Calculated properties

1. am-InGaZnO4, In atom (bonded to 6 O; 3.89 Å from the defect) at an O vacancy holding one H (charge +1; as H on metal; the missing O was bonded to 2 In and 2 Zn; nearest metals Zn at 1.9 Å, In at 2.0 Å, In at 2.4 Å, Zn at 2.5 Å and Zn at 3.8 Å): r2SCAN (remark: not checked against measurements; a learned potential made the glass; without the cell's charged background, about 0.2 eV higher per unit of positive charge; with the core hole its sign may differ) initial-state In 1s core-level shift (CLS) from the mean In binding energy in the defect-free film -0.13 eV, initial-state In 1s core-level binding energy shift relative to the same atom in the defect-free structure 0.13 eV